bare (100) face of silicon (asymmetric dimers, p(2×2) periodicity) versus noncrystalline Al₂O₃ carrying 7.2 OH groups per square nanometre, initial uptake of Si2H6 with no inhibitor, precursor at 10 Pa
functional: transition-state theory on optB88-vdW//r2SCAN+rVV10 (no better than guessing on published processes)
remark: r2SCAN+rVV10 missed its lab check on sticking probabilities; first steps on ideal surfaces, not a film's selectivity; one patch of a glass that a learned potential made; the slab has a lower form; this approach missed its lab check on selectivity
log10 of the uptake rate on bare Si over that on Al2O3 (400 °C): 5.4